Computed values

formula & space group & case & functional & calculated VBM–CBM gap [eV] \\
\hline
Ga3AlN2P2 & R3m & (11-20) surface, 3.5 Å film & HSE & 3.40 \\
CaCd$_2$ & P6$_3$/mmc & (10$\bar{1}$0) surface plane, 15.4-Å-thick slab & r²SCAN & 0.00 \\
CrLi$_2$NaO$_4$ & I$\bar{4}$2m & (100) surface plane, 10.0-Å-thick slab & HSE & 2.19 \\
O$_6$Ti$_2$V & Pnnm & - & PBEsol+DMFT & 0.65 \\
Al$_3$O$_6$Y & C2/c & (100) surface plane, 9.6-Å-thick slab & GGA-PBEsol & 2.63 \\
Ba$_5$Ca & P$\bar{6}$2m & - & OFR2 & 0.00 \\
In$_8$Sn$_3$ & C2/m & (100) surface plane, 5.1-Å-thick slab & HSE & 0.00 \\
Pb5STe4 & C2/m & - & r²SCAN+rVV10 & 0.90 \\